Calculated properties

formula; system; theory; Mg displacement from the ideal lattice site [Å]
diamond (carbon); substitutional Mg dopant (MgC), net charge -2 e; r2SCAN meta-GGA; 0.00
zinc selenide; substitutional Mg impurity at the Zn site (MgZn), charge state q = 0; r2SCAN meta-GGA; 0.00